Simulation summary

We ran ωB97M-V//ωB97X-D3(BJ) on the gas-phase dissociation Ti(SiH3)(OMe)3⁺ (rearranged) → Ti(SiH3)(OMe)2 + OCH3⁺ (rearranged) (remark: not checked against measurements) and found that its energy change on dissociation at 0 K is 5.22 eV.
We ran ωB97M-V//ωB97X-D3(BJ) on the gas-phase fragmentation [Mo(C4H6)(CO)2]⁺ → [Mo(C4H6)(CO)]⁺ + CO (ligand: butadiene) (remark: not checked against measurements; far from the other functionals; a ground state's spin is unsure) and found that its energy change on dissociation at 0 K is 1.35 eV.
We ran ωB97M-V//ωB97X-D3(BJ) on gas-phase cleavage of CH3CF2⁺ into CF2 and CH3 with charge retention on CH3 (parent molecule: 1,1-difluoroethyl radical) (remark: not checked against measurements) and found that its energy change on dissociation at 0 K is 4.61 eV.
We ran ωB97M-V//ωB97X-D3(BJ) on the gas-phase dissociation MoF5(SMe)⁺ → MoF4(SMe) + F⁺ (remark: not checked against measurements) and found that its energy change on dissociation at 0 K is 10.81 eV.
When the gas-phase dissociation NbF2Cl2⁻ → NbFCl2⁻ + F is calculated with ωB97M-V//ωB97X-D3(BJ) (remark: not checked against measurements; a ground state's spin is unsure), the energy change on dissociation at 0 K is 5.80 eV.
We ran ωB97M-V//ωB97X-D3(BJ) on the gas-phase dissociation CH2FCH=CH2⁺ → allyl⁺ + F (parent molecule: 3-fluoropropene, allyl: allyl radical) (remark: not checked against measurements) and found that its energy change on dissociation at 0 K is 2.39 eV.
We ran ωB97M-V//ωB97X-D3(BJ) on the reaction SnCl2Br⁺(g) → SnClBr(g) + Cl⁺(g) (remark: not checked against measurements) and found that its energy change on dissociation at 0 K is 6.37 eV.
When the gas-phase reaction Pt(C2H4)(CO)3⁻ (weakly bound complex) → Pt(C2H4)(CO)2⁻ + CO is calculated with ωB97M-V//ωB97X-D3(BJ) (remark: not checked against measurements), the energy change on dissociation at 0 K is 0.74 eV.
When the gas-phase dissociation InEtCl2⁻ → InEtCl + Cl⁻ is calculated with ωB97M-V//ωB97X-D3(BJ) (remark: not checked against measurements), the energy change on dissociation at 0 K is 1.96 eV.
We ran ωB97M-V//ωB97X-D3(BJ) on the reaction HfF3(NH2)⁺(g) → HfF2(NH2)(g) + F⁺(g) (remark: not checked against measurements) and found that its energy change on dissociation at 0 K is 14.39 eV.
We ran ωB97M-V//ωB97X-D3(BJ) on the gas-phase dissociation WHCl3⁺ → WCl3⁺ + H (remark: not checked against measurements; a ground state's spin is unsure) and found that its energy change on dissociation at 0 K is 2.81 eV.
When the gas-phase dissociation CuCp(C2Me2)⁺ → CuCp⁺ + MeC≡CMe (C2Me2: 2-butyne) is calculated with ωB97M-V//ωB97X-D3(BJ) (remark: not checked against measurements), the energy change on dissociation at 0 K is 2.19 eV.
We ran ωB97M-V//ωB97X-D3(BJ) on the gas-phase dissociation SiF3(NEtMe)⁺ → SiF3 + NEtMe⁺ (rearranged) (remark: not checked against measurements) and found that its energy change on dissociation at 0 K is 0.95 eV.
When the reaction GeF4⁺(g) → GeF3⁺(g) + F(g) is calculated with ωB97M-V//ωB97X-D3(BJ) (remark: not checked against measurements; unsure, as CCSD(T) disagrees), the energy change on dissociation at 0 K is 0.63 eV.
When the gas-phase dissociation ZrCl3(NC4H8)⁺ → ZrCl3 + NC4H8⁺ (rearranged) (ligand: pyrrolidino) is calculated with ωB97M-V//ωB97X-D3(BJ) (remark: not checked against measurements), the energy change on dissociation at 0 K is 0.74 eV.
We ran ωB97M-V//ωB97X-D3(BJ) on the dissociation of SeO2⁻ into SeO and O⁻ in the gas phase (remark: not checked against measurements) and found that its energy change on dissociation at 0 K is 4.44 eV.